Computed values

Compound, Symmetry, Case, Method, Result
tetragonal ordered Ge0.25Si0.75, "P-4m2, #115", "As_i, ordered alloy", HSE06 hybrid DFT, "shortest As–Ge bond length, q = +1 2.32 Å; shortest As–Si bond length, q = 0 2.26 Å; shortest As–Si bond length, q = -1 2.25 Å"
triclinic ordered GeSe0.75S0.25, "P-1, #2", "As_S, ordered alloy", HSE06 hybrid DFT, "shortest As–Ge bond length, q = 0 2.50 Å; As displacement from the ideal lattice site, charge state 0 0.26 Å; shortest As–Ge bond length, q = -1 2.53 Å; As displacement from the ideal lattice site, charge state -1 0.19 Å"
diamond-cubic germanium, -, As_i, r2SCAN meta-GGA, "shortest As–Ge bond length, q = +1 2.42 Å; shortest As–Ge bond length, q = 0 2.34 Å; shortest As–Ge bond length, q = -1 2.28 Å"